Calculated properties

HfZrO4 [No. 115] / PET-OMAD-S (machine-learned potential) (remark: without LO-TO splitting) / highest zone-center phonon 638 cm-1
Mg5SnO6 [C2/m] / SevenNet-0 (machine-learned potential) (remark: without LO-TO splitting) / highest zone-center phonon 541 cm-1